Calculated properties

loss of CO⁺ from gaseous Mo(CO)₅(N₂)⁺ to leave neutral Mo(CO)₄(N₂) by ωB97M-V//ωB97X-D3(BJ) (remark: not checked against measurements; far from the other functionals) → 0 K dissociation energy 8.00 eV